DFT results

formula; symmetry; theory; result
Co2S3; P-31c; DFT (r2SCAN); Weiss temperature θW 82 K
GaWMoO6; Pc; r²SCAN+U; E above hull 39 meV atom⁻¹
PtAu6Zn; I4/mmm; DFT (r2SCAN); "electric field gradient Vzz at Pt -13.7 ×10²¹ V/m²; EFG asymmetry parameter η at the Pt site 0.00"
K5Pr4Si4O16F; I-4; DFT (r2SCAN); polaron mass for electrons 1.7 m_e